Calculated properties

| Crystal | Space group | Method | Computed smallest direct gap [eV] | experimental value |
|---|---|---|---|---|
| MgBiSe2Br | C2/m | M06-SX | 2.971 | - |
| ZnCdAl2Cl8 | P1 | DD-r²SCANH | 5.850 | - |
| Ga2S3 | Imm2 | DFT-LDA | 1.488 | Ga2S3 (α, monoclinic, Cc): optical gap 3.44 eV |
| Cd3Se2Te | Imm2 | HSE06 hybrid DFT | 1.297 | - |